First-principles data

monoclinic Ca-Ni-Zn-Al compound CaNi3ZnAl (space group P2/m) by GGA-PBEsol -> electron-phonon resistivity at 300 K 13.7 μΩ-cm
rhombohedral Ba-Ag-Cu-Zn compound BaAgCuZn (space group R3m) by r²SCAN -> electron-phonon resistivity at 300 K 24.7 μΩ-cm
Mo2AsP (space group Pmn21) by GGA-PBEsol -> electron-phonon resistivity at 300 K 45.1 μΩ-cm
tetragonal Hf-V-Al compound HfVAl6 (space group P4/mmm) by GGA-PBEsol -> electron-phonon resistivity at 300 K 20.0 μΩ-cm
hexagonal scandium palladium gallium germanide (Sc3PdGa3Ge2) (space group P-62m) by GGA-PBEsol -> electron-phonon resistivity at 300 K 51.7 μΩ-cm
rhombohedral barium palladium copper silicide (BaPdCuSi) (space group R3m) by GGA-PBEsol -> electron-phonon resistivity at 300 K 21.3 μΩ-cm
orthorhombic Ta-Pd compound Ta2Pd (space group Fmmm) by r²SCAN -> electron-phonon resistivity at 300 K 19.7 μΩ-cm
orthorhombic titanium hafnium silicide (TiHfSi2) (space group Pmc2_1), on the lattice of TiNbSi2 by GGA-PBEsol -> electron-phonon resistivity at 300 K 17.0 μΩ-cm